Compound  Space group  Case  Theory  Remark  Result
SSe3W2  Cm, no. 8  -1.5% equibiaxial strain in (100)  GFN1-xTB (tight binding)  -  hole mass (harmonic mean over directions) 0.802 m_e; energy relative to the unstrained cell 5.590 meV/atom; mean in-plane stress, positive in tension -3.359 GPa
rock-salt calcium monoselenide  Fm-3m, no. 225  +0.75% uniaxial deformation along [110]  DFT (PBEsol)  -  hole mass (harmonic mean over directions) 0.378 m_e; energy relative to the unstrained cell 0.314 meV/atom; uniaxial stress, positive in tension 0.570 GPa
Mg5S4Se4Zn3  Cm, no. 8  -  DFT (r2SCAN)  -  hole mass (harmonic mean over directions) 0.588 m_e
AgRb2S4Ta  Fddd, no. 70  in the unit cell of Cs2AgTaS4  DFT (PBE)  -  hole mass (harmonic mean over directions) 1.851 m_e
O8Ti2VZr  Cm, no. 8  -  DFT (r2SCAN)  doubtful  hole mass (harmonic mean over directions) 5.109 m_e
HfO2 (hafnium dioxide)  P4_2/nmc, no. 137  +3% equibiaxial strain in (001)  DFT (r2SCAN)  doubtful  hole mass (harmonic mean over directions) 1.431 m_e
Cu2InO4Sc  C2/m, no. 12  -  DFT (PBEsol)  doubtful  hole mass (harmonic mean over directions) 3.954 m_e
wurtzite AlN  P63mc  -1% uniaxial strain along [0001]  DFT (PBE)  -  hole mass (harmonic mean over directions) 0.657 m_e; energy relative to the unstrained cell 1.073 meV/atom; uniaxial stress, positive in tension -3.109 GPa